According to r2SCAN meta-GGA, a free-standing 2.88 nm thick (101) film of Al3Ti (I4/mmm) (D022 structure, 33 atomic layers, both faces Al-terminated and cut 0.87 Å above the next Al layer, 300 K, current along [010], by projection on atomic spheres) has a share of the ballistic conductance carried by surface states (over 75% of their weight within 5 Å of the surface) of 1 %.